First-principles data

With dielectric-dependent PBE0, we obtain for amorphous Nb0.7Al0.3O2.2 on 4H-SiC (remark: a learned potential made the glass) a calculated E_g,ins of 5.797 eV.
Calculations on GaN with an Al₀.₁B₀.₉N overlayer with dielectric-dependent PBE0 (remark: a learned potential made the glass) yield a calculated E_g,ins of 4.910 eV.
Calculations on 4H-SiC with a La₀.₉Ti₀.₁O₀.₉₄N₀.₄ overlayer with dielectric-dependent PBE0 (remark: a learned potential made the glass) yield a calculated E_g,ins of 3.196 eV.
Calculations on GaN with a BScO₃ overlayer with dielectric-dependent PBE0 (remark: a learned potential made the glass) yield a calculated E_g,ins of 7.489 eV.
With dielectric-dependent PBE0, we obtain for Ga₂AsSb with a Zr₀.₆La₀.₄O₁.₈ overlayer (remark: a learned potential made the glass; this method failed its lab check) a calculated E_g,ins of 5.532 eV.
Calculations on 4H-SiC with a Ti₀.₈Tb₀.₂O₁.₃₈N₀.₃₅ overlayer with dielectric-dependent PBE0 (remark: a learned potential made the glass; 4f levels left out) yield a calculated E_g,ins of 3.610 eV.
Calculations on GaN with a Ga₀.₆Zr₀.₄O₁.₇ overlayer with dielectric-dependent PBE0 (remark: a learned potential made the glass) yield a calculated E_g,ins of 5.289 eV.
With dielectric-dependent PBE0, we obtain for amorphous Sc2Ti2O7 on 4H-SiC (remark: a learned potential made the glass) a calculated E_g,ins of 5.086 eV.
Calculations on SiGe with a Ca₀.₈Ge₀.₂O₁.₂ overlayer with dielectric-dependent PBE0 (remark: a learned potential made the glass; this method failed its lab check) yield a calculated E_g,ins of 5.321 eV.
Calculations on 1L WS₂ with a Sr₀.₇La₀.₃O₀.₇N₀.₃ overlayer with dielectric-dependent PBE0 (remark: a learned potential made the glass; this method failed its lab check) yield a calculated E_g,ins of 1.981 eV.
Calculations on amorphous Lu2Zr2O7 on GaN with dielectric-dependent PBE0 (remark: a learned potential made the glass) yield a calculated E_g,ins of 5.847 eV.
With dielectric-dependent PBE0, we obtain for 1L WS₂ with an Al₀.₆Sc₀.₄O₁.₂₉N₀.₁₄ overlayer (remark: a learned potential made the glass; this method failed its lab check) a calculated E_g,ins of 5.927 eV.